Simulation summary

strontium copper oxide (Sr<sub>4</sub>Cu<sub>2</sub>O<sub>7</sub>) in P2<sub>1</sub>/c, no. 14, Cu<sub>Sr</sub> defect, crystallographic site 4e, x/a = 0.29, y/b = 0.22, z/c = 0.21
functional: r2SCAN with HSE06 band edges
remark: further charges may be stable
unpaired electron count at charge +1: 0.00
unpaired electron count at charge 0: 1

Al2 O7 Si2 in C2/c, no. 15, B<sub>Si</sub> defect
functional: r2SCAN with HSE06 band edges
remark: further charges may be stable
unpaired electron count at charge 0: 1
unpaired electron count at charge -1: 0.00

KNaSmTaO5 in P4/nmm, F on O's site, site 8j at 0.02 0.02 0.67
functional: r2SCAN with HSE06 band edges
remark: further charges may be stable
unpaired electron count at charge +1: 0.00
unpaired electron count at charge 0: 1

As1 I6 Mg1 Rb1 in P312, no. 149, I<sub>i</sub> defect
functional: r2SCAN+rVV10 with HSE06 band edges
unpaired electron count at charge +1: 0.00
unpaired electron count at charge 0: 1
unpaired electron count at charge -1: 0.00

zinc telluride (ZnTe) in F-43m, no. 216, Cr<sub>i</sub> defect
functional: r2SCAN+rVV10 with HSE06 band edges
unpaired electron count at charge +2: 4
unpaired electron count at charge +1: 5

Mg3(BO3)2 in Pnnm, C on O's site, site 4g at 0.25 0.68 0
functional: r2SCAN with HSE06 band edges
remark: further charges may be stable
unpaired electron count at charge +4: 0.00
unpaired electron count at charge +2: 0.00
unpaired electron count at charge +1: 1
unpaired electron count at charge 0: 0.00
unpaired electron count at charge -1: 1
unpaired electron count at charge -2: 0.00

Na1 O8 Pr1 Se2 in P-1, no. 2, V<sub>O</sub> defect, 2i position, fractional coordinates 0.44, 0.41, 0.18
functional: r2SCAN with HSE06 band edges
remark: further charges may be stable
unpaired electron count at charge +2: 0.00
unpaired electron count at charge +1: 1
unpaired electron count at charge 0: 0.00

lead titanium oxide (Pb<sub>5</sub>Ti<sub>5</sub>O<sub>14</sub>) in P1, no. 1, H<sub>i</sub> defect
functional: r2SCAN with HSE06 band edges
remark: further charges may be stable
unpaired electron count at charge +1: 0.00
unpaired electron count at charge 0: 1

2H-MoSe<sub>2</sub>, Mo<sub>Se</sub> defect
functional: r2SCAN+rVV10 with HSE06 band edges
unpaired electron count at charge +1: 1
unpaired electron count at charge 0: 2
unpaired electron count at charge -1: 1

K3 O3 S1 V1 in P2<sub>1</sub>/m, no. 11, F<sub>O</sub> defect, crystallographic site 2e, x/a = 0.69, y/b = 0.25, z/c = 0.52
functional: r2SCAN with HSE06 band edges
unpaired electron count at charge +1: 0.00
unpaired electron count at charge 0: 1

2H-GaS, Br<sub>S</sub> defect
functional: r2SCAN+rVV10 with HSE06 band edges
unpaired electron count at charge +1: 0.00
unpaired electron count at charge 0: 1
unpaired electron count at charge -1: 0.00

monoclinic YNbO<sub>4</sub>, F<sub>O</sub> defect, Wyckoff position 8f (0.16, 0.29, 0.66)
functional: r2SCAN with HSE06 band edges
remark: further charges may be stable
unpaired electron count at charge +1: 0.00
unpaired electron count at charge 0: 1
unpaired electron count at charge -1: 0.00

M'-LuTaO<sub>4</sub> in P2/c, no. 13, N<sub>O</sub> defect, 4g site at (0.27, 0.43, -0.0)
functional: r2SCAN with HSE06 band edges
remark: further charges may be stable
unpaired electron count at charge +3: 0.00
unpaired electron count at charge +2: 1
unpaired electron count at charge 0: 1
unpaired electron count at charge -1: 0.00

Al2 Se2 Te1 in I4<sub>1</sub>md, no. 109, Te<sub>i</sub> defect
functional: r2SCAN+rVV10 with HSE06 band edges
unpaired electron count at charge +2: 0.00
unpaired electron count at charge 0: 0.00
unpaired electron count at charge -1: 1
unpaired electron count at charge -2: 0.00

tetragonal scheelite LuNbO<sub>4</sub>, Lu<sub>i</sub> defect
functional: r2SCAN with HSE06 band edges
unpaired electron count at charge +3: 0.00
unpaired electron count at charge +2: 1
unpaired electron count at charge +1: 2
unpaired electron count at charge 0: 1
unpaired electron count at charge -1: 0.00

lanthanum magnesium nickel oxide (La<sub>2</sub>MgNiO<sub>6</sub>) in R-3, no. 148, V<sub>O</sub> defect
functional: r2SCAN with HSE06 band edges
remark: further charges may be stable
unpaired electron count at charge +2: 0.00
unpaired electron count at charge +1: 1
unpaired electron count at charge 0: 0.00